DFT results

FeCo2Ir5 (space group C2/m) by r²SCAN -> net magnetic moment μ 0.00 Bohr magnetons per atom